Task: estimate the r2SCAN+rVV10 result for Pb8Sn7WTe16 [Cm].
Answer: formation energy -0.27 eV per atom

Task: estimate the DFT-r2SCAN result for K₂NpO₄ [I4/mmm].
Answer: formation energy -2.72 eV per atom
When K2NpO4 (phase not stated) is measured, the formation enthalpy is -1784.3 kJ/mol (298.15 K).

Q: What does DFT-PBEsol give for η2-CuAl [C2/m]?
A: The formation energy is -0.23 eV per atom.
In experiments on it, the formation enthalpy is -39.9 kJ/mol (η2).

Q: What does DFT-r2SCAN give for SrTbF5 [C2/c]?
A: The formation energy is -4.41 eV per atom.

Task: estimate the DFT-HSE06 result for ferroelectric LiTaO3 [R3c].
Answer: formation energy -2.80 eV per atom
In experiments on it, the formation enthalpy is -1419.2 kJ/mol (hexagonal, 298 K).

Q: What does DFT-r2SCAN give for hexagonal ZrRuAs?
A: The formation energy is -0.95 eV per atom.

Task: estimate the r2SCANh result for Cd8Sn4Ge4BiP15 [P1].
Answer: formation energy -0.15 eV per atom

Task: estimate the r2SCAN0 result for BiGa₇Rh₈F₄₈ [R3̄].
Answer: formation energy -2.48 eV per atom